Computed values

rev-vdW-DF2 run on the reaction CHCHCHCCH* → CHCCHCHC* + H* on Cu(111) finished: C–H distance in the transition state, breaking bond = 1.86 Å, ν_imag of the transition state (magnitude, slab frozen) = 747 cm-1, q_Bader(ads) at the TS = -1.19 e, ΔZPE‡ (forward) = -0.16 eV
rev-vdW-DF2 run on the reaction CH3C(O)2CHC(CH)O* + O* → CH3C(O)2CC(CH)O* + OH* on Ru(10-15) finished: C–H distance in the transition state, breaking bond = 1.59 Å, r(H···O) of the newly forming bond in the transition structure = 1.13 Å, ν_imag of the transition state (magnitude, slab frozen) = 829 cm-1, q_Bader(ads) at the TS = -2.42 e, ΔZPE‡ (forward) = -0.17 eV